Simulation summary

Q: What does PET-OMat-S (machine-learned potential) give for IrFe2 in No. 12?
A: The Voigt–Reuss–Hill shear modulus is 85.89 GPa, the Hill-averaged Young's modulus is 220.2 GPa, the ν (Hill average) is 0.282, the longitudinal sound velocity vl (polycrystalline) is 4.623 km s⁻¹, the shear sound speed (polycrystalline) is 2.547 km s⁻¹ and the Debye temperature (elastic) is 362.2 K.

Q: What does MEAM (force field) give for Ni5Co in No. 123?
A: The Voigt–Reuss–Hill shear modulus is 94.10 GPa, the Hill-averaged Young's modulus is 243.1 GPa, the single-crystal elastic constant C11 is 342.5 GPa, the single-crystal elastic constant C12 is 87.07 GPa, the single-crystal elastic constant C13 is 155.1 GPa and the single-crystal elastic constant C33 is 271.3 GPa.

Task: estimate the r2SCAN meta-GGA result for Au7W in No. 225.
Answer: Voigt–Reuss–Hill shear modulus 18.66 GPa, Hill-averaged Young's modulus 54.04 GPa, single-crystal elastic constant C11 190.7 GPa, single-crystal elastic constant C12 166.0 GPa, single-crystal elastic constant C44 24.65 GPa and ν (Hill average) 0.448

Task: estimate the PET-OMat-S (machine-learned potential) result for NiPt5Fe4 in No. 123.
Answer: Voigt–Reuss–Hill shear modulus 84.96 GPa, Hill-averaged Young's modulus 220.5 GPa, single-crystal elastic constant C11 323.2 GPa, single-crystal elastic constant C12 60.66 GPa, single-crystal elastic constant C13 148.3 GPa and single-crystal elastic constant C33 281.6 GPa